1. clean Co(0001), reaction Ru(EtCp)2 → C14H17Ru* + H* (by C-H scission; Ru(EtCp)2 = bis(ethylcyclopentadienyl)ruthenium) at a full inhibitor layer of ethanol (bound by EtOH → C2H5O* + ½ H2; 5.4 per nm²), 1.47 nm² cell: optB88-vdW//r²SCAN+rVV10 (remark: not checked against measurements; a product has no bond to the surface, and might desorb; the inhibitors move aside, over an unknown barrier) reaction energy before product desorption, relative to the separated reactants 1.34 eV
2. decomposition of surface-bound BHF2 to surface-bound BF2 and hydrogen adatom on Mo(110): r²SCAN+rVV10//rev-vdW-DF2 (remark: not checked against measurements) energy of reaction with all species adsorbed separately 0.02 eV
3. hydroxylated m-ZrO2(-111) slab carrying 4.5 bridging OH per nm², reaction AcOH → OAc* + H* (by O-H scission; AcOH = acetic acid), 1.33 nm² cell: r²SCAN+rVV10 (remark: not checked against measurements) reaction energy before product desorption, relative to the separated reactants -1.54 eV
4. cyclo[C(CO)CHCHCHCH]* → cyclo[C(C)CHCHCHCH]* + O* on Rh(211): RPBE//rev-vdW-DF2 (remark: not checked against measurements) energy of reaction with all species adsorbed separately -0.08 eV
5. CH3C(CH2)OH* -> CH3C(CH)OH* + H* on RhSi(011) with the MnP structure, Si-terminated, in the b < a < c setting: r²SCAN+rVV10//rev-vdW-DF2 (remark: not checked against measurements) energy of reaction with all species adsorbed separately 0.01 eV
6. bare Ru(0001), reaction Ru(cymene)(chd) → C16H21Ru* + H* (by C-H scission; Ru(cymene)(chd) = (1,3-cyclohexadiene)(p-cymene)ruthenium) at a full inhibitor layer of acetylacetone (enol) (bound by Hacac → C5H7O2* + ½ H2; 2.5 per nm²), 1.57 nm² cell: optB88-vdW//r²SCAN+rVV10 (remark: not checked against measurements; a spectator ligand has slipped on or left its metal; other bonds change too; the inhibitors move aside, over an unknown barrier) reaction energy before product desorption, relative to the separated reactants -0.63 eV
7. dissociation of adsorbed MoN(CO) into adsorbed Mo(CO) and N on Mo/N-terminated β-Mo2N(001): RPBE//rev-vdW-DF2 (remark: this method puts whole depositions too far uphill) energy of reaction with all species adsorbed separately 0.47 eV
8. methylated a-SiO2 (SiOCH model) with 2.8 Si-CH3 and 1.4 OH per nm², reaction O-H* + SiH2(NEt2)2 → O-SiH(NEt2)2* + H2 (SiH2(NEt2)2 = bis(diethylamino)silane), 1.45 nm² cell: r²SCAN+rVV10 (remark: not checked against measurements; one patch of a glass that a learned potential made; the slab may have a lower form) reaction energy before product desorption, relative to the separated reactants -1.88 eV, reaction energy between isolated reactants and isolated products -1.82 eV, gaseous product desorption energy 0.06 eV
9. amorphous Si3N4 with 4.3×10¹⁴ cm⁻² NH2 and 4.3×10¹⁴ cm⁻² NH, reaction N-[C3H7Cl2Si]* + MoCl5 → N-MoCl4* + [C3H7Cl2Si]Cl at a full inhibitor layer of trichloro(propyl)silane (bound by Si(nPr)Cl3 + H* → SiC3H7Cl2* + HCl; 2.6 per nm²), less one molecule per cell,, 1.16 nm² cell: optB88-vdW//r²SCAN+rVV10 (remark: not checked against measurements; its edge-sharing tetrahedra may be unusually reactive; one patch of a glass that a learned potential made; the separated products may be too high; the slab has a lower form) reaction energy between isolated reactants and isolated products -1.43 eV
10. amorphous Al2O3 surface with an OH density of 7.2 nm⁻², reaction O-H* + PH2(tBu) → O-PH2* + isobutane (PH2(tBu) = (tert-butyl)phosphine), 1.11 nm² cell: ωB97M-V//r²SCAN+rVV10 (remark: not checked against measurements; one patch of a glass that a learned potential made; other bonds change too; the slab has a lower form) reaction energy before product desorption, relative to the separated reactants -1.11 eV, reaction energy between isolated reactants and isolated products -0.65 eV, gaseous product desorption energy 0.46 eV
11. bond scission in SiH4* yielding SiH3* + H* on TiSi2(111) (Strukturbericht C54, Si-terminated, 8.8 preadsorbed Si* per nm²), 1.36 nm² cell: r²SCAN+rVV10//rev-vdW-DF2 (remark: not checked against measurements) energy of reaction with all species adsorbed separately -0.74 eV
12. amorphous HfO2 surface with an OH density of 6.7 nm⁻², reaction O-H* + Ru(EtCp)2 → O-Ru(EtCp)* + EtCpH (Ru(EtCp)2 = bis(ethylcyclopentadienyl)ruthenium) at a full inhibitor layer of butanethiol (bound by BuSH + OH* → C4H9S* + H2O; 3.3 per nm²), less one molecule per cell,, 1.19 nm² cell: rev-vdW-DF2//r²SCAN+rVV10 (remark: not checked against measurements; one patch of a glass that a learned potential made) reaction energy before product desorption, relative to the separated reactants 0.35 eV, reaction energy between isolated reactants and isolated products 2.02 eV
13. decomposition of surface-bound CH3C(C)O to surface-bound CH3CC and oxygen adatom on Cu(111): rev-vdW-DF2 (remark: not checked against measurements) energy of reaction with all species adsorbed separately 0.29 eV
14. hydroxylated wurtzite ZnO(10-10), with 3.0 terminal OH, 3.0 bridging OH and 3.0 H2O per nm², reaction O-H* + ZrCl4 → O-ZrCl3* + HCl (first ligand exchange), 1.34 nm² cell: HSE06-D3(BJ)//r²SCAN+rVV10 (remark: not checked against measurements) reaction energy from separated reactants to separated products, best site found -1.18 eV
15. the reaction AlH3I* + TiI3* → TiHI3* + AlH2I* on Al-terminated γ-TiAl(110): optB88-vdW//rev-vdW-DF2 (remark: this method puts whole depositions too far uphill; a bond is so stretched that an adsorbate may be little more than its pieces) energy of reaction with all species adsorbed separately -0.21 eV
16. decomposition of chemisorbed or physisorbed CH3C(CH2)CH3 to surface-bound CH3C(CH)CH3 and H on Al/Co-terminated CoAl(110): RPBE//rev-vdW-DF2 (remark: not checked against measurements) energy of reaction with all species adsorbed separately -0.16 eV
17. reaction Rh(CH3CH(CH2)CH3)F2* → Rh(CH3CH(CH2)CH3)F* + F* on Al/Rh-terminated RhAl(110): rev-vdW-DF2 (remark: this method puts whole depositions too far uphill) energy of reaction with all species adsorbed separately -0.17 eV
18. Si(100)-(2×1), with one Cl on each dimer atom, etch step (*Si)2SiCl2 → the surface without it + SiCl2(g) (SiCl2 leaving; once the site has reacted with 1 HCl), 1.18 nm² cell: rev-vdW-DF2//r²SCAN+rVV10 (remark: r2SCAN+rVV10 missed its lab check on desorption; includes the strain of a crowded layer) ΔE_r for forming the separated products 2.36 eV, energy change on desorption of the gaseous product 0.53 eV
19. decomposition of surface-bound AlH3F to surface-bound AlH2F and hydrogen adatom on W(110): optB88-vdW//rev-vdW-DF2 (remark: this method puts whole depositions too far uphill) energy of reaction with all species adsorbed separately -0.16 eV
20. Ti adatom formation via Ti(CH3C(CH3)O)* → Ti* + CH3C(CH3)O* on the Al-terminated (110) face of Al3Ti: RPBE//rev-vdW-DF2 (remark: this method puts whole depositions too far uphill) energy of reaction with all species adsorbed separately 1.17 eV
21. amorphous GeO2, reaction Ge-O + H2O → Ge-OH + H-O of one molecule with one Ge-O bond, at one 1.75 Å bond picked for a low transition state, with the attacked Ge bonded to 4 O, and the leaving O to 2 Ge at an angle of 126° to the bond: r²SCAN on r²SCAN+rVV10 geometries (remark: the same calculation in r2SCAN+rVV10 missed its lab check on reaction energies; a learned potential made the glass) reaction energy ΔE referenced to the isolated molecule and the bare glass, negative if favorable -0.59 eV
22. reaction TaCp(CO)2* → TaCp(CO)* + CO* on Al-terminated Al3Ta(110): r²SCAN+rVV10//rev-vdW-DF2 (remark: this method puts whole depositions too far uphill) energy of reaction with all species adsorbed separately 0.23 eV
23. reaction Ir(C2H4)2(acac)* + O* → Ir(C2H4)2* + CH3C(O)2CHC(CH3)O* on Ir(211), acac: acetylacetonate: rev-vdW-DF2 (remark: this method puts whole depositions too far uphill) energy of reaction with all species adsorbed separately -1.04 eV
24. the reaction SiClN(C(CH3)(NCH3))(CH3)* → Me-amd* + SiCl* on Sc/Si-terminated ScSi(010) (axes c < a < b), Me-amd: N,N'-dimethylacetamidinate: RPBE//rev-vdW-DF2 (remark: not checked against measurements; the program warned about an electronic state; a bond is so stretched that an adsorbate may be little more than its pieces) energy of reaction with all species adsorbed separately -1.43 eV
25. clean TiN(100) surface, reaction [C6H13S]* + MoCl5 → Cl* + [C6H13S]MoCl4 at a full inhibitor layer of hexanethiol (bound by HexSH → C6H13S* + ½ H2; 5.6 per nm²), 1.78 nm² cell: optB88-vdW//r²SCAN+rVV10 (remark: not checked against measurements) reaction energy between isolated reactants and isolated products 0.65 eV